Formula; Case; Theory; Remark; Result
Si-O scission by HF with H3PO4 (aqueous, SiO2 modeled as the cluster Si(OSiH3)3-OSiH3); 3 further explicit waters, etchant at 1 mol/L, its parts already together, associative path; ωB97M-V/C-PCM//B3LYP-D4; this method missed its lab check; "Gibbs energy barrier at 25 °C (largest rise from the reactants or any minimum reached first) 83.2 kJ/mol; log10 of the Eyring rate per bond in s⁻¹ (25 °C, 1 mol/L of preassociated etchant) -1.8"
the aqueous cleavage of the Si-N bond of Si(NHSiH3)2(NH2)-NHSiH3 (a cluster model of silicon nitride) by water (helped by H3PO4); 3 further explicit waters, etchant at 1 mol/L, associative path; PBE0-D3(BJ)/SMD//B3LYP-D4; "this method missed its lab check; another of the molecules may react from a side branch more easily; ωB97M-V's Si-N barriers are far below those from measured etch rates"; "Gibbs energy barrier at 25 °C (largest rise from the reactants or any minimum reached first) 40.2 kJ/mol; log10 of the Eyring rate per bond in s⁻¹ (25 °C, 1 mol/L of etchant) 5.8"
Zr–O bond cleavage in Zr(OH)3-OZr(OH)3 (ZrO2 cluster model) by acetic acid in aqueous solution; 3 further explicit waters, etchant at 1 mol/L, a path on which the metal first binds the new group; PBE0-D3(BJ)/SMD//B3LYP-D4; "this method missed its lab check; the metal has fewer neighbors than in many solids, so may react far more easily than its film; the metal may hold too few waters; ωB97M-V's barriers on metals are below measured ones; forms with a further bridge, which can be much lower, were left out"; "Gibbs energy barrier at 25 °C (largest rise from the reactants or any minimum reached first) 42.5 kJ/mol; log10 of the Eyring rate per bond in s⁻¹ (25 °C, 1 mol/L of etchant) 5.3"
aqueous hydrolysis of the Si-O bond of Si(OH)2-O in the ring Si(OH)2O(SiH2O)2 (a cluster model of strained SiO2), assisted by NH3; 3 further explicit waters, etchant at 1 mol/L, associative path; PBE0-D3(BJ)/SMD//B3LYP-D4; this method missed its lab check; "Gibbs energy barrier at 25 °C (largest rise from the reactants or any minimum reached first) 49.0 kJ/mol; log10 of the Eyring rate per bond in s⁻¹ (25 °C, 1 mol/L of etchant) 4.2"
the aqueous cleavage of the Si-Si bond of Si(OH)3-Si(GeH3)3 (a cluster model of SiGe) by F⁻; 3 further explicit waters, etchant at 1 mol/L, associative path; r2SCAN-D4/SMD//B3LYP-D4; this method missed its lab check; "Gibbs energy barrier at 25 °C (largest rise from the reactants or any minimum reached first) 38.7 kJ/mol; log10 of the Eyring rate per bond in s⁻¹ (25 °C, 1 mol/L of etchant) 6.0"
aqueous-phase Si–Br bond breaking induced by the OH⁻ ion in Si(SiH3)3–Br (model cluster for halogen-etched silicon); 2 further explicit waters, etchant at 1 mol/L, direct path with no adduct; PBE0-D3(BJ)/SMD//B3LYP-D4; "this method missed its lab check; rough, as its top isn't a saddle"; "Gibbs energy barrier at 25 °C (largest rise from the reactants or any minimum reached first) 40.2 kJ/mol; log10 of the Eyring rate per bond in s⁻¹ (25 °C, 1 mol/L of etchant) 5.8"
H3O⁺-assisted aqueous reaction of HF with the low-k SiOCH model cluster Si(CH3)F2-OSiH3 that breaks the Si–O bond; 3 further explicit waters, etchant at 1 mol/L, its parts already together, associative path; ωB97M-V/SMD//B3LYP-D4; this method missed its lab check; "Gibbs energy barrier at 25 °C (largest rise from the reactants or any minimum reached first) 63.3 kJ/mol; log10 of the Eyring rate per bond in s⁻¹ (25 °C, 1 mol/L of preassociated etchant) 1.7"
Si–N bond-breaking reaction of Si(NH2)(OH)2-N(SiH3)2 (a cluster representing silicon nitride) with F⁻ and NH4⁺ in water; 3 further explicit waters, etchant at 1 mol/L, its parts already together, associative path; ωB97M-V/C-PCM//B3LYP-D4; "this method missed its lab check; ωB97M-V's Si-N barriers are far below those from measured etch rates"; "Gibbs energy barrier at 25 °C (largest rise from the reactants or any minimum reached first) 58.0 kJ/mol; log10 of the Eyring rate per bond in s⁻¹ (25 °C, 1 mol/L of preassociated etchant) 2.6"
the aqueous cleavage of the Si-O bond of SiF3-OAl(OH)2(H2O) (a cluster model of a silicate of Al) by HF; 3 further explicit waters, etchant at 1 mol/L, associative path; ωB97M-V/C-PCM//B3LYP-D4; "this method missed its lab check; the metal has fewer neighbors than in many solids, so may react far more easily than its film; the metal may hold too few waters; forms with a further bridge, which can be much lower, were left out"; "Gibbs energy barrier at 25 °C (largest rise from the reactants or any minimum reached first) 40.7 kJ/mol; log10 of the Eyring rate per bond in s⁻¹ (25 °C, 1 mol/L of etchant) 5.7"
aqueous oxidation of the Si-P bond of SiH2(OH)-PH2 (a cluster model of phosphorus-doped silicon) by H2O2 with HF; 3 further explicit waters, etchant at 1 mol/L, its parts already together, an alternative to the lowest path found, multistep oxidation; DLPNO-CCSD(T)/CBS//B3LYP-D4 plus ωB97M-V/SMD solvation; this method missed its lab check; Gibbs energy barrier at 25 °C (largest rise from the reactants or any minimum reached first) 99.5 kJ/mol
Si-Si bond cleavage in Si(SiH3)2(OH)-SiH3 (a cluster model of silicon) by NH3 in aqueous solution; 3 further explicit waters, etchant at 1 mol/L, a second alternative to the lowest path found, associative path; DLPNO-CCSD(T)/CBS//B3LYP-D4 plus ωB97M-V/SMD solvation; "this method missed its lab check; rough, as a constrained structure stands in for a saddle"; Gibbs energy barrier at 25 °C (largest rise from the reactants or any minimum reached first) 144.8 kJ/mol
aqueous Si-Si hydrolysis in SiGe modeled as the SiF3-Si(SiH3)(GeH3)2 cluster; 3 further explicit waters, in pure water, an alternative to the lowest path found, associative path; r2SCAN-D4/SMD//B3LYP-D4; this method missed its lab check; Gibbs energy barrier at 25 °C (largest rise from the reactants or any minimum reached first) 68.1 kJ/mol
the aqueous cleavage of the Ge-Ge bond of GeH2(GeH3)-GeH3 (a cluster model of germanium) by water; 6 further explicit waters, in pure water, an alternative to the lowest path found, direct path with no adduct; ωB97M-V/SMD//B3LYP-D4; "this method missed its lab check; ωB97M-V's barriers for Ge and SiGe are far above those from measured etch rates"; Gibbs energy barrier at 25 °C (largest rise from the reactants or any minimum reached first) 165.1 kJ/mol
H3PO4 attack on the Hf-O bond of the cluster Hf(OH)3-OAl(OH)2(H2O) representing doped or mixed HfO2, aqueous phase; 3 further explicit waters, etchant at 1 mol/L, a path on which the metal first binds the new group; ωB97M-V/SMD//B3LYP-D4; "this method missed its lab check; the metal has fewer neighbors than in many solids, so may react far more easily than its film; the metal may hold too few waters; ωB97M-V's barriers on metals are below measured ones; forms with a further bridge, which can be much lower, were left out"; "Gibbs energy barrier at 25 °C (largest rise from the reactants or any minimum reached first) 41.7 kJ/mol; log10 of the Eyring rate per bond in s⁻¹ (25 °C, 1 mol/L of etchant) 5.5"
the aqueous cleavage of the Si-N bond of Si(OH)-NH at a corner of the cage Si4(NH)6, whose other corners bear H (a cluster model of silicon nitride) by HF; 3 further explicit waters, etchant at 1 mol/L, an alternative to the lowest path found, associative path; PBE0-D3(BJ)/SMD//B3LYP-D4; "this method missed its lab check; ωB97M-V's Si-N barriers are far below those from measured etch rates"; Gibbs energy barrier at 25 °C (largest rise from the reactants or any minimum reached first) 29.1 kJ/mol
aqueous SiF3-CH2CH2SiH3 + HF reaction (Si-C cleavage, SiC or SiCO cluster model); 3 further explicit waters, etchant at 1 mol/L, associative path; r2SCAN-D4/SMD//B3LYP-D4; this method missed its lab check; "Gibbs energy barrier at 25 °C (largest rise from the reactants or any minimum reached first) 118.7 kJ/mol; log10 of the Eyring rate per bond in s⁻¹ (25 °C, 1 mol/L of etchant) -8.0"